Simulation summary

## cubic gallium monophosphide, Ga-on-P antisite, net spin 3 μB at charge +1 and 2 μB at charge 0
HISS results
remark: the spin is unsure; such values missed their lab check
vertical emission energy if radiative (electron capture at charge +1): 1.57 eV
vertical photoionization energy (electron release from charge 0): 2.24 eV
vertical emission energy if radiative (hole capture at charge 0): 0.31 eV
vertical photoionization energy (hole release from charge +1): 0.97 eV

## monoclinic hafnium(IV) oxide, Si dopant on a Hf site neighboring a missing O atom, on the O site with 3 Hf neighbours at a mean 2.08 Å, net spin 1 μB at charge +1 and 0 μB at charge 0, in a metastable form at charge 0
DD-r²SCAN results
remark: one charge is never the lowest (negative U); the host also self-traps holes; such values missed their lab check
vertical emission energy if radiative (hole capture at charge 0): 3.62 eV
vertical photoionization energy (hole release from charge +1): 6.24 eV

## β-gallium sesquioxide in C2/m, Hf dopant on a Ga site neighboring a missing O atom, on the Ga site with 6 O neighbours at a mean 2.00 Å and the O site with 3 Ga neighbours at a mean 1.87 Å, net spin 1 μB at charge +2 and 0 μB at charge +1, in a metastable form at charge +2
HISS results
remark: one charge is never the lowest (negative U); the pair isn't bound at some charges; the host also self-traps holes; such values missed their lab check
vertical emission energy if radiative (hole capture at charge +1): 0.73 eV
vertical photoionization energy (hole release from charge +2): 3.83 eV

## 4H-SiC in P63mc, Mg on Si's site next to P on C's site, on the quasi-cubic site of C and the quasi-cubic site of Si, net spin 3 μB at charge +2 and 2 μB at charge +1
DFT-r2SCAN results
remark: the spin is unsure; one charge would lose its carrier to a band; such energies were too low in their lab check
vertical emission energy if radiative (electron capture at charge +2): 2.57 eV

## cubic diamond (carbon), Se at a substitutional site, net spin 1 μB at charge +1 and 0 μB at charge 0
DFT-HSE06 results
remark: such energies were too low in their lab check
vertical emission energy if radiative (electron capture at charge +1): 1.03 eV
vertical photoionization energy (electron release from charge 0): 1.84 eV
vertical emission energy if radiative (hole capture at charge 0): 3.45 eV
vertical photoionization energy (hole release from charge +1): 4.27 eV

## sapphire (aluminum(III) oxide), Nb dopant on an Al site, net spin 0 μB at charge +2 and 1 μB at charge +1
DFT-r2SCAN results
remark: such energies were too low in their lab check
vertical emission energy if radiative (electron capture at charge +2): 3.03 eV
vertical photoionization energy (electron release from charge +1): 5.38 eV
vertical emission energy if radiative (hole capture at charge +1): 1.77 eV
vertical photoionization energy (hole release from charge +2): 4.12 eV

## wurtzite gallium mononitride, In dopant on a Ga site neighboring a N self-interstitial, net spin 1 μB at charge +2 and 2 μB at charge +1
DD-r²SCAN results
remark: the pair isn't bound at some charges; such values missed their lab check
vertical emission energy if radiative (electron capture at charge +2): 2.13 eV
vertical photoionization energy (hole release from charge +2): 1.56 eV

## rutile titanium(IV) oxide in P4₂/mnm, Pd dopant on a Ti site, net spin 1 μB at charge +1 and 0 μB at charge 0
DFT-HSE06 results
remark: the same atoms are lower as another defect; depends on the cell's size; such energies were too low in their lab check
vertical emission energy if radiative (electron capture at charge +1): 2.02 eV

## hafnium zirconate in Pc, N dopant on an O site, on the O site with 1 Hf + 2 Zr neighbours at a mean 2.11 Å, net spin 0 μB at charge +3 and 1 μB at charge +2, in a metastable form at charge +2
DFT-HSE06 results
remark: it has rearranged away from the named sites; a lower electronic state was found; such energies were too low in their lab check
vertical emission energy if radiative (electron capture at charge +3): 0.35 eV

## α-quartz SiO2 in P3221, Zr on Si's site next to a vacancy of Si, net spin 1 μB at charge +1 and 0 μB at charge 0
HISS results
remark: such values missed their lab check
vertical emission energy if radiative (electron capture at charge +1): 5.20 eV
vertical photoionization energy (hole release from charge +1): 3.77 eV

## β-trisilicon tetranitride in P6₃/m, C dopant on a Si site neighboring a Ge dopant on a Si site, net spin 1 μB at charge +1 and 0 μB at charge 0, in a metastable form at charge 0
DFT-r2SCAN results
remark: such energies were too low in their lab check
vertical emission energy if radiative (electron capture at charge +1): 3.48 eV
vertical photoionization energy (hole release from charge +1): 1.51 eV

## rutile SnO2 in P42/mnm, Rh on Sn's site, net spin 2 μB at charge +1 and 1 μB at charge 0
HISS results
remark: such values missed their lab check
vertical emission energy if radiative (electron capture at charge +1): 2.20 eV
vertical photoionization energy (electron release from charge 0): 3.63 eV
vertical emission energy if radiative (hole capture at charge 0): 0.42 eV
vertical photoionization energy (hole release from charge +1): 1.85 eV